Calculated properties

Within HSEsol, CuAlS2 (copper aluminum disulfide) [No. 43] is found to have a median optical transition energy of 7.788 eV.
Within HLE16, Rb2TeO2F4 [No. 87] (-2.25% uniaxial strain along [100]) is found to have a median optical transition energy of 12.07 eV.
Within MVS, K2TiBr4I2 [No. 12] is found to have a median optical transition energy of 5.748 eV.
CdSnMg2O4 [No. 25] was studied in MS0, where its median optical transition energy equals 4.457 eV.
Within r2SCAN meta-GGA, InO (indium monoxide) [No. 92] is found to have a median optical transition energy of 5.328 eV.
Within r2SCAN meta-GGA, chalcopyrite CuBSe2 is found to have a median optical transition energy of 5.027 eV.
Within HSE06+BSE, 4H-tin disulfide (-2% uniaxial strain along [11-20]) is found to have a median optical transition energy of 5.555 eV.
RbICl6 [R-3m] was studied in LAK, where its median optical transition energy equals 4.243 eV.
TiSeS4 [No. 10] (-1.2% biaxial strain in the (100) plane) was studied in rev-vdW-DF2, where its median optical transition energy equals 2.011 eV, its strain energy equals 3.128 meV/atom and its mean biaxial stress (tension positive) equals -1.966 GPa.
ordered Mg0.5Zn0.25Cd0.25O [No. 1] (Cm order) was studied in HSE06 hybrid DFT, where its median optical transition energy equals 10.55 eV.
tetragonal scheelite bismuth vanadate was studied in DFT (PBEsol), where its median optical transition energy equals 5.378 eV.
ordered CdSe0.5S0.5 [No. 26] was studied in G0W0+BSE, where its median optical transition energy equals 4.216 eV.
RbMgBiCl6 [No. 149] (at 3 GPa) was studied in LAK, where its median optical transition energy equals 9.436 eV.
YCuO3 [No. 57] was studied in DFT (PBEsol), where its median optical transition energy equals 2.564 eV.
Within DFT (PBEsol), Ga2Al4P5As [No. 156] (-3% biaxial strain in the (0001) plane) is found to have a median optical transition energy of 4.589 eV, a strain energy of 22.93 meV/atom and a mean biaxial stress (tension positive) of -6.064 GPa.
Within rev-vdW-DF2, N (nitrogen) [No. 71] (at 4.5 GPa) is found to have a median optical transition energy of 10.02 eV.
yavapaiite-type SrGeP2O8 [No. 12] (+2.4% biaxial strain in the (001) plane) was studied in r2SCAN meta-GGA, where its median optical transition energy equals 12.79 eV, its strain energy equals 9.717 meV/atom and its mean biaxial stress (tension positive) equals 5.545 GPa.
ScGeIO6 [No. 149] was studied in DFT-LDA (remark: doubtful: the cell's symmetry or starting geometry may have kept it from a lower structure), where its median optical transition energy equals 6.208 eV.
LiCa2AgCl6 [No. 146] (at 2 GPa) was studied in N12, where its median optical transition energy equals 9.198 eV.
Within r2SCAN meta-GGA, CrSi2 (chromium disilicide) [No. 70] (+3.38% shear strain between [010] and [100]) is found to have a median optical transition energy of 2.624 eV, a strain energy of 7.617 meV/atom and a stress in shear of 6.240 GPa.
HgTe [P3221] (-2.4% uniaxial strain along [0001]) was studied in DFT (PBEsol), where its median optical transition energy equals 2.195 eV, its strain energy equals 1.914 meV/atom and its σ (uniaxial, tension positive) equals -0.831 GPa.
tetragonal strontium stannate was studied in r2SCAN+D3(BJ), where its median optical transition energy equals 9.619 eV.
Within rVV10, SrPbPBr [No. 25] is found to have a median optical transition energy of 3.370 eV.
Within mTASK, KNiO6I [No. 149] (+2.4% uniaxial strain along [0001]) is found to have a median optical transition energy of 4.743 eV.